According to hybrid DFT (HSE06), near-interface N vacancy in SiO<sub>2</sub>/GaN(1-100) (0.6 Å from interface 2 on the GaN side, at a site with 3 Ga and 1 Si nearest neighbours) (remark: one site in one model; a metastable level; the defect moves or rebonds away from this site; includes a wider rearrangement of the stack; not converged with the cell's size; this method missed its lab check) has a thermodynamic charge-state transition energy (+3/+2) from the valence band top of GaN of 1.61 eV, a trap level (+3/+2) below E<sub>C</sub> of GaN of 1.60 eV, a (+3/+2) charge transition level above the a-SiO<sub>2</sub> VBM of 2.88 eV, a thermodynamic transition level (+3/+2), energy below the conduction band minimum of amorphous SiO<sub>2</sub> of 4.59 eV, a thermodynamic charge-state transition energy (+2/+1) from the valence band top of GaN of 1.02 eV and a trap level (+2/+1) below E<sub>C</sub> of GaN of 2.19 eV.

According to HISS, near-interface O vacancy in Al<sub>2</sub>O<sub>3</sub>/GaN(0001) (in a-Al<sub>2</sub>O<sub>3</sub>, 1.1 Å from interface 1 with the Ga face (0001) of GaN, bonded to 2 Al and 1 Ga) (remark: one site in one model; a metastable level in HSE06; includes a wider rearrangement of the stack; not converged with the cell's size; a lower structure may be missing; the same calculation in HSE06 missed its lab check) has a thermodynamic charge-state transition energy (+2/+1) from the valence band top of GaN of 3.00 eV.